DFT results

InAl2P3 (Cc)
functional: GFN1-xTB (tight binding)
Debye characteristic temperature from elastic data: 374.8 K

ordered Cd0.6Zn0.4Se0.4Te0.6 (R3m, #160)
functional: DFT-PBEsol
Debye characteristic temperature from elastic data: 192.3 K